Computed values

CaMg$_{3}$ (space group Fm-3m, #225)
functional: DFT (PBEsol)
electronic DOS in a window of about ±0.4 eV centered on the Fermi energy: 0.534 states/eV per atom

Ti$_{6}$TaVC$_{4}$ (space group Cm, #8)
functional: r2SCAN meta-GGA
electronic DOS in a window of about ±0.4 eV centered on the Fermi energy: 0.601 states/eV per atom

TiPtSe3Te, As substituting for Te in a sheet, 1 in 6
functional: DFT (PBEsol)
electronic DOS in a window of about ±0.4 eV centered on the Fermi energy: 0.229 states/eV per atom

Y$_{3}$Pd$_{4}$ (space group R-3, #148), Au$_{Pd}$ (site 2 of 3), 12.5% Au
functional: DFT (PBE)
electronic DOS in a window of about ±0.4 eV centered on the Fermi energy: 0.570 states/eV per atom

hcp rhenium
functional: SCAN
electronic DOS in a window of about ±0.4 eV centered on the Fermi energy: 0.772 states/eV per atom

Co$_{2}$NiSi$_{6}$ (space group P-3m1, #164), neutral H$_{i}$, 36-atom cell
functional: RPBE
electronic DOS in a window of about ±0.4 eV centered on the Fermi energy: 0.210 states/eV per atom

Al$_{2}$CoNi (space group P4/mmm, #123)
functional: DFT (PBEsol)
electronic DOS in a window of about ±0.4 eV centered on the Fermi energy: 0.551 states/eV per atom

Hf$_{3}$WSi$_{8}$ (space group Amm2, #38)
functional: DFT-LDA
electronic DOS in a window of about ±0.4 eV centered on the Fermi energy: 0.404 states/eV per atom

khatyrkite (Al$_{2}$Cu), Ga$_{Al}$, 1 in 16
functional: DFT (PBE)
electronic DOS in a window of about ±0.4 eV centered on the Fermi energy: 0.348 states/eV per atom

NbMoSe$_{4}$, Ga$_{Nb}$ in a sheet, 25% Ga
functional: GFN1-xTB (tight binding)
electronic DOS in a window of about ±0.4 eV centered on the Fermi energy: 0.580 states/eV per atom

GeSi3 (space group R-3), neutral Si vacancy, 32-atom cell
functional: DFT (PBEsol)
electronic DOS in a window of about ±0.4 eV centered on the Fermi energy: 0.193 states/eV per atom

Mo2SeTe3 (space group P21/m), neutral Se vacancy, 24-atom cell
functional: rev-vdW-DF2
electronic DOS in a window of about ±0.4 eV centered on the Fermi energy: 0.443 states/eV per atom